compound; space group; case; method; remark; formation energy [eV]
WIrO4; Cmmm; neutral Ir antisite on the W site (Ir_{W}), 24-atom supercell, referenced to the pure elements; TPSS; doubtful: it includes the strain energy of another functional's geometry; 3.4